Ni3Fe in R-3m by DFT-PBEsol → electronic density of states near the Fermi level (within about 0.2 eV) 1.182 states/eV per atom, average Fermi velocity 2.741 10⁵ m/s, spin polarisation near the Fermi level -68.24 %, largest local spin magnetic moment μ_spin 2.451 μB; vs measured: Ni3Fe (Pm-3m): ordered moment 3 μB (for Fe, ordered alloy, approximate value, neutron scattering)
rhombohedral ordered Cd₀.₈Zn₀.₂O in R3̄m, rhombohedral, +1.6% (0001) biaxial strain, out-of-plane dimension fixed by DFT-PBEsol (remark: doubtful) → electronic density of states near the Fermi level (within about 0.2 eV) 0.036 states/eV per atom
orthorhombic ordered CoGe₀.₅Si₀.₅ in Pmn2₁, orthorhombic by revPBE → electronic density of states near the Fermi level (within about 0.2 eV) 0.511 states/eV per atom, spin polarisation near the Fermi level -24.85 %, largest local spin magnetic moment μ_spin 0.314 μB
Co2InSb in P21, +1.5% uniaxial strain along [001] by DFT-PBEsol (remark: doubtful: the average over energy may be far from the value at the Fermi level itself, and can even change the other way) → electronic density of states near the Fermi level (within about 0.2 eV) 0.601 states/eV per atom